At the HSE06 level, rhombohedral Hf₂GaC [R3̄m] (-1.5% strain applied along the [112̄0] axis) shows a calculated energy gap of 0.00 eV.
According to PBEsol, trigonal Sr₂MgSe₃ [P3̄m1] has a static ε_r of 13.7.
At the evGW0@PBEsol level, tetragonal ZnGa₂SiN₄ [I4̄2m] (in the ZnGa₂GeN₄ lattice) shows a calculated energy gap of 3.80 eV.
According to PBEsol, cubic ScHfIrCu [F4̄3m] has a volume per atom of 16.6 A^3/atom.